Simulation summary

| Compound | Space group | Functional | Volume per atom [Å³ per atom] |
|---|---|---|---|
| layered LiRhO₂ | - | PW91 | 9.8 |
| rhombohedral CdZnSSe | R3m, #160 | PBEsol | 23.5 |